Simulation summary

## orthorhombic Al3P2As [Imm2, no. 44]
GGA-PBEsol results
hole mass (harmonic mean over directions): 0.348 m_e
shear modulus (Hill average): 43.81 GPa
Young's modulus (Hill average): 111.5 GPa
Poisson's ratio (Hill average): 0.273
Vickers hardness (empirical estimate): 6.616 GPa

## rhombohedral Ca2BiNbO6 [R-3, no. 148]
r²SCAN results
hole mass (harmonic mean over directions): 0.521 m_e